DFT results

Q: What does r²SCAN give for PtSi2 [Pnnm]?
A: The phonon-limited resistivity at 300 K is 27 μΩ cm.

Q: What does r²SCAN give for WZrSi [Pnma]?
A: The phonon-limited resistivity at 300 K is 31 μΩ cm.

Task: estimate the r²SCAN result for HfZr2N [Cmc21].
Answer: phonon-limited resistivity at 300 K 62 μΩ cm

Q: What does r²SCAN give for beta-MoB [Cmcm]?
A: The phonon-limited resistivity at 300 K is 13 μΩ cm.
Measurements on it find a resistivity of 25 μΩ cm (β, 298 K).